Computed values

Mo (Im-3m), Al on Mo's site at the 1/2⟨111⟩ screw dislocation, Burgers vector 1/2⟨111⟩, line along ⟨111⟩, one defect per 8.1 Å of line by r²SCAN on PBEsol geometries (remark: this method missed its lab check in other metals) → Eb to the dislocation, positive if attractive 0.38 eV
NH3 + GeH2(SiH3)2 reaction yielding GeH2(NH2)(SiH3) + SiH4 in water, undissociated molecules at 1 mol/L in pure water, no explicit solvent by DLPNO-CCSD(T)/CBS//B3LYP-D4 plus ωB97M-V/SMD solvation (remark: checked against only a few measurements) → ΔG_rxn at 25 °C 28.9 kJ mol⁻¹
gas-phase reaction Si(OMe)3(dmp) → Si(OMe)3 + dmp, dmp: 3-dimethylaminopropyl by PBE0-D3(BJ) → initial-state Si-C bond length for the ligand that is lost 1.860 Å, initial-state Si-N bond length for the ligand that is lost 2.948 Å, total bond order to the leaving ligand (Wiberg-Mayer analysis) 0.89, relaxed bond stiffness (inverse compliance) of the bond being cleaved 295 N/m, net Bader charge on the leaving group in the reactant -0.67 e, electronic dissociation energy with fragments kept at their geometries in the reactant 447 kJ mol⁻¹
gaseous HfF3(OH), name: trifluoro(hydroxo)hafnium by ωB97M-V//ωB97X-D3(BJ) → weight of Hf-centered 5d orbitals in the relaxed anion's excess-electron orbital 42 %, weight of Hf-centered 6s orbitals in the relaxed anion's excess-electron orbital 42 %, contribution from outside the free atoms' occupied shells to the extra electron's orbital in the optimised anion 11 %, root-mean-square radius of the excess electron's orbital at the optimized anion geometry 1.9 Å
amorphous SiO2 with 4.1×10¹⁴ OH/cm², tricarbonyl(trimethylenemethane)ruthenium adsorbed on a full inhibitor layer of benzotriazole (bound by benzotriazole + OH* → C6H4N3* + H2O; 2.1 per nm²), less one molecule per cell,, 1.45 nm² cell, gas at 10 Pa by transition-state theory on rev-vdW-DF2//r²SCAN+rVV10 (remark: not checked against measurements; one patch of a glass that a learned potential made; the reference layer relaxed to a lower form; the slab has a lower form; with estimated vibrations) → log10 of the equilibrium fractional coverage by the intact molecule at 250 °C, ignoring reactions -8.1
SiCl2Br + Cl⁺ + 2e⁻ channel in the electron ionization of gas-phase SiCl3Br by B2GP-PLYP-D3(BJ)//ωB97X-D3(BJ) (remark: not checked against measurements) → minimum energy thermochemically required for the reaction at 0 K 17.42 eV
sapphire (Al2O3), Rh_Al by r2SCAN (remark: the spin is unsure) → unpaired electron count at charge +3 3, unpaired electron count at charge +2 2, unpaired electron count at charge +1 1, unpaired electron count at charge 0 0.0, unpaired electron count at charge -1 1, unpaired electron count at charge -2 2
TiSi (No. 62), (010)-oriented surface, axes: 6.5 × 3.6 × 5.0 Å by r²SCAN+rVV10//rev-vdW-DF2 (remark: not checked against measurements) → surface energy per unit area 2.2 J m⁻²
monoclinic HfO2(010) between W(110) electrodes, O atom (bonded to 1 W at 1.97 Å and 2 Hf at 2.02 to 2.07 Å; 2.0 Å into the monoclinic HfO2(010) from the electrode's outer plane) in a stack by r²SCAN ΔSCF (remark: atoms' shifts narrowly missed their lab check; one small model of the interface; the oxide's binding energies are probably too high) → oxygen 1s photoelectron binding energy Eb below the Fermi level, calibrated to one experimental reference line 530.50 eV
Al (No. 225), freestanding 1.15-nm-thick (111)-oriented thin film, 5 atomic layers, 300 K, current along [10-1] by RPBE on rescaled r²SCAN geometries (remark: not checked against measurements) → width-normalized ballistic conductance 20.3 G₀/nm, area-normalized ballistic conductance 1.34 ×10¹⁵ S/m², conductance per unit cross section relative to bulk in the ballistic limit 0.929, (σ/τ)/(σ/τ)_bulk at equal constant τ 0.777
gaseous SnMe(OH)2, name: dihydroxo(methyl)tin by binary-encounter-Bethe (BEB) theory on Hartree-Fock orbitals with an ωB97M-V threshold (remark: not checked against measurements) → total electron impact ionisation cross-section at 10 eV 0.224 Å², total electron impact ionisation cross-section at 12 eV 0.487 Å², total electron impact ionisation cross-section at 15 eV 1.28 Å², total electron impact ionisation cross-section at 20 eV 3.39 Å², total electron impact ionisation cross-section at 30 eV 6.57 Å², total electron impact ionisation cross-section at 50 eV 9.27 Å²
monoclinic HfO2 (P21/c), Nb on Hf's site next to a vacancy of O, on the O site with 3 Hf neighbours at a mean 2.08 Å, net spin 0 μB at charge +3 and 1 μB at charge +2 by HSE06 (remark: the pair isn't bound at some charges; the host also self-traps holes; such energies were too low in their lab check) → vertical photoluminescence energy for hole capture at charge +2 1.97 eV, vertical optical ionization energy, hole to the valence band, initial charge state +3 4.18 eV
the reaction SiH3OC(CH3)(CHC(CH3)(O))* → SiH2OC(CH3)(CHC(CH3)(O))* + H* on Co/Si-terminated CoSi2(110) by optB88-vdW//rev-vdW-DF2 (remark: the same calculation in rev-vdW-DF2 missed its lab check; a lower, chelated state may have been missed; it probably has a faster way to split) → forward barrier Ea,fwd, referenced to the adsorbed reactant 0.36 eV
diamond-cubic Ge, Vac_Ge–P_Ge pair, at the measured lattice, charge -1 by r2SCAN (remark: such values missed their lab check; the ground state's spin is unsure; one k-point can split like atoms by about 0.3 eV) → initial-state chemical shift of the germanium 2p binding energy for one atom 2.6 Å from the centre of the defect, referenced to the perfect lattice -0.80 eV, ΔEB(Ge 2p) relative to the perfect crystal (initial state, mean of 2 atoms 2.7 Å from the defect centre) 0.01 eV, ΔEB(Ge 2p) relative to the perfect crystal (initial state, mean of 3 atoms 3.0 Å from the defect centre) 0.01 eV, ΔEB(Ge 2p) relative to the perfect crystal (initial state, mean of 2 atoms 3.9 Å from the defect centre) -0.01 eV, initial-state Ge 2p BE shift vs. pristine bulk (2-atom average, 4.1 Å from defect center, 3rd highest value of 3 site types there) -0.40 eV, initial-state Ge 2p BE shift vs. pristine bulk (2-atom average, 4.1 Å from defect center, 2nd highest value of 3 site types there) -0.30 eV
organosilica glass (SiCOH) with Si:CH3 = 3:1 (model composition Si30C10O55H30), one HF molecule, at one cell's bottleneck, in a ring of 10 Si and 10 O atoms, centred 2.62 Å from the nearest atom of the undisturbed glass, closest contact H to H 2.14 Å by r²SCAN+rVV10 (remark: not checked against measurements; the glass is a bond-switching model) → bottleneck energy of the easiest permeation path through the glass, relative to the permeant in vacuum -0.25 eV, migration barrier from the lowest-energy site to the highest saddle point on the most favorable path through the glass 0.32 eV, ZPE correction to the permeation barrier 0.04 eV
NiSi (No. 62), Co_Ni by RPBE on r²SCAN geometries (remark: not checked against measurements) → solution energy of Co relative to bulk Co and bulk Ni -0.17 eV